First-principles data

- freestanding (001)-oriented ZrO2 thin film 12 cation layers thick, cut from the ferroelectric orthorhombic Pca2_1 phase, c as the polar axis, 1×2 slab, 1 O²⁻ removed from the negative side and placed on the positive side in each 53 Å² cell: one-shot HSE06 on r2SCAN+rVV10 orbitals and geometries (remark: not checked against measurements; rough, as the bare film leaves this phase) energy change from the bare film (per pair of charges put on the faces, negative if favorable) 2.482 eV
- isolated slab with 6 metal-atom layers built from bulk antipolar Pbca Hf0.5Zr0.5O2 in the (001) orientation, orientation referred to a 10.0 Å × 5.2 Å × 5.1 Å cell, cation planes alternately Hf and Zr, 2 surface O replaced 1:1 with NH per 53 Å² on each face: one-shot HSE06 on r2SCAN+rVV10 orbitals and geometries (remark: not checked against measurements; the bare film is only metastable) energy change from the bare film (per O replaced by NH, taking up NH3 and giving off H2O, negative if favorable) 1.022 eV
- a free-standing (0001) film of 6 cation layers cut from wurtzite (P63mc) AlN, 2×2 cell, with 3 × (Cl⁻ added on the positive face and H⁺ added on the negative face) per 33 Å² cell: r2SCAN+rVV10 (remark: not checked against measurements; the bare film is only metastable) energy change from the bare film (per pair of charges put on the faces, taking up HCl, negative if favorable) -5.356 eV
- freestanding (011)-oriented HfO2 thin film 8 cation layers thick, cut from the ferroelectric orthorhombic Pca2_1 phase, P ∥ c, 1 × (O → 2 Cl) per face, 37 Å² cell: LDA on r2SCAN+rVV10 geometries (remark: not checked against measurements; includes the effect of the field from its faces' net charge; the bare film is only metastable; it may have no barrier to the lower form; only metastable) energy change from the bare film (per O replaced by 2 Cl, taking up HCl and giving off H2O, negative if favorable) -2.459 eV